First-principles data

crystal	space group	theory	result	lab value
Co2CsO4	I-4, tetragonal	HSE06	calculated Eg (direct) 2.92 eV; crystal density 3.86 g/cm3; E_hull (compound itself excluded from the hull) 93 meV atom⁻¹	-
BaF4V	Cmc21, orthorhombic	r2SCAN+U	calculated Eg (direct) 2.63 eV	-
β1-F6K2Th	-	PBE0	calculated Eg (direct) 9.72 eV; crystal density 4.84 g/cm3; E_hull (compound itself excluded from the hull) -16 meV atom⁻¹	density 4910 kg/m³, or 4.91 g/cm³ (hexagonal)
GaLaO6Y2	P21, monoclinic	HSE06	calculated Eg (direct) 5.29 eV	-